compound; space group; theory; total magnetic moment per atom [μB per atom]
orthorhombic AgCl4Mn; No. 43; r²SCAN+U; 0.67
Zr2CoAuSn2; I-42d; DFT (r2SCAN); 0.00